First-principles data

| crystal | space group | case | theory | result |
|---|---|---|---|---|
| Cs2Li2SeTe | P4mm | - | GGA-PBEsol | lowest zone-center optical phonon frequency (negative if imaginary) 50.61 cm^-1; average lattice thermal conductivity at room temperature 0.987 W/m·K; κL perpendicular to c at room temperature 1.201 W/m·K; c-axis lattice thermal conductivity at room temperature 0.559 W/m·K; average lattice thermal conductivity of the isotopically pure crystal at room temperature 0.992 W/m·K; mean clamped-ion dielectric constant 4.761 |
| Ba3Ga2O6 | I4/mmm | - | GGA-PBEsol | lowest zone-center optical phonon frequency (negative if imaginary) 65.72 cm^-1 |
| Al2As3In2Sb | R3m | uniaxial strain ∥ [1-100]: +3%, transverse dimensions constant | PET-OMat-S (machine-learned potential) | lowest zone-center optical phonon frequency (negative if imaginary) 32.27 cm^-1 |
| Ag3AlZn2 | Cmmm | - | HSE | lowest zone-center optical phonon frequency (negative if imaginary) 36.45 cm^-1 |
| AlAs2Ga2N | Imm2 | - | r²SCAN | lowest zone-center optical phonon frequency (negative if imaginary) 73.39 cm^-1 |
| hcp Ru | - | - | DFT-LDA | lowest zone-center optical phonon frequency (negative if imaginary) 203.8 cm^-1 |
| IrRuSnTi | I-4m2 | - | HSE | lowest zone-center optical phonon frequency (negative if imaginary) 135.0 cm^-1 |
| AuBa2 | Cmce | - | PET-MAD-S 1.6 (machine-learned potential) | lowest zone-center optical phonon frequency (negative if imaginary) 13.62 cm^-1 |
| FeMnV2 | Fm-3m | - | SevenNet-0 (machine-learned potential) | lowest zone-center optical phonon frequency (negative if imaginary) 127.6 cm^-1 |
| Au2Br3Cl | Pm | 8 GPa | rVV10 | lowest zone-center optical phonon frequency (negative if imaginary) 49.95 cm^-1 |
| Ba2O6TaTl | Fm-3m | - | HSE | lowest zone-center optical phonon frequency (negative if imaginary) -88.31 cm^-1 |
| C2ScTa | R-3m | - | GGA-PBEsol | lowest zone-center optical phonon frequency (negative if imaginary) 192.0 cm^-1; e-ph resistivity at room temperature (I ∥ ab) 15.75 uOhm cm; c-axis resistivity due to electron-phonon scattering at room temperature 16.66 uOhm cm; λ 0.219; mean free path of electrons at room temperature 16.91 nm |
| Sr2AlTaO6 | R-3 | on the lattice of Ca2AlTaO6 | r²SCAN | lowest zone-center optical phonon frequency (negative if imaginary) 39.96 cm^-1; mean clamped-ion dielectric constant 4.038; orientationally averaged refractive index in the long-wavelength limit 2.010; Δn (ne − no) -0.005 |
| Mg2CdHgTe4 | I-4 | - | SevenNet-0 (machine-learned potential) | lowest zone-center optical phonon frequency (negative if imaginary) 34.91 cm^-1 |
| AlHfNaO4 | I-4 | in the NaAlVO4 lattice | r²SCAN | lowest zone-center optical phonon frequency (negative if imaginary) 162.4 cm^-1 |
| PbPd7 | I4/mmm | - | r²SCAN | lowest zone-center optical phonon frequency (negative if imaginary) 79.41 cm^-1 |
| Hf3Te2 | I4/mmm | - | HSE06+D3(BJ) | lowest zone-center optical phonon frequency (negative if imaginary) 70.66 cm^-1 |
| Cd3MgO4 | P-43m | - | MACE-MPA-0+D3(BJ) (machine-learned potential) | lowest zone-center optical phonon frequency (negative if imaginary) 73.06 cm^-1 |
| Pb2S5Sn2Zn | R-3m | - | PET-OMat-S (machine-learned potential) | lowest zone-center optical phonon frequency (negative if imaginary) -56.20 cm^-1 |
| TiYZr | P3m1 | in the YScZr lattice | SevenNet-l3i5 (machine-learned potential) | lowest zone-center optical phonon frequency (negative if imaginary) 40.07 cm^-1 |
| SnI2 | P3m1 | +3.38% shear strain between [0001] and [1-100] | rVV10 | lowest zone-center optical phonon frequency (negative if imaginary) 13.84 cm^-1 |
| TiZr2 | P6/mmm | - | HSE | lowest zone-center optical phonon frequency (negative if imaginary) 112.4 cm^-1 |
| hexagonal diamond Si | P63/mmc | +1% uniaxial strain along [0001], other dimensions held | GGA-PBEsol | lowest zone-center optical phonon frequency (negative if imaginary) 98.62 cm^-1 |
| Cd3Hg2Se2Te3 | R3m | - | GGA-PBEsol | lowest zone-center optical phonon frequency (negative if imaginary) 16.81 cm^-1 |